First-principles data

Within r2SCAN on r2SCAN+rVV10 geometries, an unsupported w-GaN(0001) film (P6_3mc, 6 cation layers) (2×2 slab, F⁻ on the positive side and H⁺ on the negative side, each at a coverage of 1 per 35 Å²) (remark: not checked against measurements; the relaxation didn't fully converge; unsure, as the film's gap is nearly or fully closed in r2SCAN+rVV10; without spin, though a triplet is lower in r2SCAN+rVV10; it may have no barrier to the lower form; sensitive to the arrangement of H; only metastable) is found to have a vacuum level of the positively polarized surface relative to the negatively polarized surface of -0.42 eV.